r2SCAN gives Sc2ZnC in P4/nmm a compression modulus of 104 GPa.
HSE06 predicts that SrTa2N4 in Pnma has a calculated lowest direct bandgap of 1.89 eV, a volumetric mass density of 9.63 g cm⁻³ and a formation energy ΔEcp relative to the most competing phases of -9 meV/atom.
r2SCAN predicts that YSi3O2 in P-3m1 (temperature: 300) has a phonon thermal conductivity along the c axis at room temperature from r2SCAN Boltzmann transport calculations of 4.99 W/m·K.
r2SCAN predicts that CaMg(TeO3)2 in P21/c has a r2SCAN-calculated ε_inf of 4.02.
Meep, on r2SCAN gives Hf2TaPt6 in Cmcm an extinction ratio of the wire-grid polariser at a wavelength of 365 nm of 56.4 dB and a pass-axis transmittance of the wire grid at 365 nm of 57 %.
r2SCAN gives Sc4Hf2TaWOs8 in P4/mmm a formation enthalpy of -0.6 eV atom⁻¹.
r2SCAN gives RuSiSe(110) surface in Pmn21 an ionization potential of 5.1 eV.
r2SCAN+rVV10 predicts that Y2PSe in P4/mmm has a current spin polarization (I_maj − I_min)/(I_maj + I_min) of 0.00 %, a r.m.s. velocity on the Fermi surface of 8.64 10⁵ m/s, a minimum plasma frequency over all directions of 4.94 eV, a ρλ product of 17.3 10⁻¹⁶ Ω m², a ρ0λ along the optimal transport axis of 17.0 10⁻¹⁶ Ω m² and a ρλ along the worst axis of 17.4 10⁻¹⁶ Ω m².
the Bethe-Salpeter equation for an X-ray absorption spectrum (on r2SCAN's bands) predicts that K4(O2)F2 in C2/m has a BSE absorption cross-section at the first O K-edge peak of 4.96 Mb.
r2SCAN gives TaW3 in Fm-3m an intermediate principal plasma energy normalized to the largest of 1, a fraction of incident solar radiation absorbed by a flat surface of 37 %, a daylight transmittance at a film thickness of 10 nm of 22 %, a LSPR quality factor −ε′/ε″ (λ = 633 nm) of 0.22, a reflectivity at 633 nm of 59 % and a polarization contrast in reflectance at 633 nm of 0 points.
r2SCAN predicts that yttrium oxytelluride in I4/mmm has a volumetric mass density of 5.84 g cm⁻³, a formation energy ΔEcp relative to the most competing phases of -108 meV/atom and an energy of cohesion of 6.49 eV atom⁻¹.
r2SCAN+rVV10 predicts that SiPF7 in Pmn21 has a formation enthalpy of -3.0 eV atom⁻¹.